Simulation summary

When Sr2CaTaO6 (space group P21/c) is calculated with r²SCAN, the net magnetization is 0.1 μB/atom. We ran r2SCAN+rVV10 on C17H11Cl2N3O (space group No. 2) and found that its ΔE_f is 0.0 eV atom⁻¹. When As3 Ba1 Be1 Pa1 (space group No. 11) is calculated with r2SCAN+rVV10, the number of electrons in occupied 5p states per Ba atom is 6.0, the barycentre of the filled part of the Ba 5p band referenced to the valence band edge E_v is -13.03 eV, the number of electrons in occupied 6d states per Pa atom is 2.9, the number of electrons in occupied 5f states per Pa atom is 1.6, the barycentre of the filled part of the Pa 5f band referenced to the valence band edge E_v is -0.87 eV and the number of electrons in occupied 4s states per As atom is 1.5. We ran HSE06+SOC on stannite-type Cu2HgGeTe4 and found that its largest principal hole effective mass is 0.40 mₑ, its hole DOS effective mass is 0.36 mₑ and its hole effective density of states (Nv) at 300 K is 5.3e+18 cm^-3.